Simulation summary

HgKRbSb (space group P-3m1) by DFT-r2SCAN → electronic DOS in a window of about ±0.2 eV centered on the Fermi energy 0.544 states/eV per atom, total energy with respect to the P-6m2 structure -4.05 meV per atom
F3P (space group Ama2), at 2 GPa by GW (G0W0@r2SCAN) → calculated min. direct gap 10.19 eV
CsGaSe2 (space group Immm), at 8 GPa by TPSSh → calculated E_gap 2.55 eV
Os3Pd4 (space group C2/m) by DFT (LDA) → calculated E_gap 0.00 eV